DFT results

Formula; Case; Method; Remark; Result
B1 MgO; Ga_Mg-Sc_Mg associate, charge +1, spin 1/2, about C2v symmetry, nucleus: O with 5 Mg at 2.07 to 2.13 Å and 1 Ga at 2.17 Å, 2.17 Å from the atom with the most spin, mean of 2 alike; PBEsol on HSE06 geometries; this charge is never the stable one; "isotropic ¹⁷O hyperfine coupling a -110 MHz; axial ¹⁷O hyperfine coupling b (A∥ = a + 2b) -10.6 MHz; quadrupole coupling eQVzz/h of ¹⁷O -1.46 MHz; net spin on the atom (in its Voronoi cell) 0.078 electrons"
HfO₂-on-SiO₂ dielectric stack on the (110) surface of silicon; "Hf atom (bonded to 5 O at 1.94 to 2.18 Å; 2.2 Å from the defect's centre; 0.4 Å into the amorphous SiO2 from the SiO2/HfO2 interface nearest the channel's upper face) at an O vacancy (charge 0; 1.0 Å into the amorphous SiO2 from the SiO2/HfO2 interface nearest the channel's upper face) in a stack"; HSE06 ΔSCF; "atoms' shifts narrowly missed their lab check; one small model of the interface; a final state kept from drawing electrons into an empty level; the frozen core made Hf's shifts 21% too large in test molecules; includes this model's interface dipole"; core-level Hf 4f binding-energy shift (relative to the mean line inside the amorphous HfO2 without the defect) 0.32 eV
CF₂ on the bare RuO₂(110) surface; intact molecule, surface coverage 0.85 nm^-2; vdW-DF2; the same calculation in r2SCAN+rVV10 missed its lab check; adsorption energy (negative if bound) -2.16 eV
Si₄₄O₆₆ model of amorphous SiOₓ with x = 1.5; reaction Si-O + HCl → Si-Cl + H-O of one molecule with one Si-O bond, scission of a representative 1.63 Å bond, with 4 O around the attacked silicon and 2 Si subtending 156° at the leaving oxygen; transition-state theory on r2SCAN+rVV10; "not checked against measurements; the glass is a bond-switching model; no tunnelling or back reaction"; "log10 of the prefactor in s⁻¹ (including the zero-point term, 25 °C) 11.4; log10 of the rate constant in s⁻¹ (once the molecule is beside the bond, 400 °C) -0.2; log10 of the rate per bond in s⁻¹ (in equilibrium with the gas at 1 bar, 400 °C) -6.9; log10 of the prefactor in s⁻¹ (including the zero-point term, 400 °C) 11.8; log10 of the rate constant in s⁻¹ (once the molecule is beside the bond, 900 °C) 5.0; log10 of the rate per bond in s⁻¹ (in equilibrium with the gas at 1 bar, 900 °C) -1.7"